Simulation summary

Calculations on an O atom (bonded to 1 In, 1 Ga and 1 Zn at 1.81 to 2.21 Å) in glassy InGaZnO4 (quenched structure 4, no defects) with HSE06 on r²SCAN geometries (remark: such values missed their lab check; a learned potential made the glass) yield an electric quadrupole coupling constant C_Q of the O-17 nucleus of 4.75 MHz.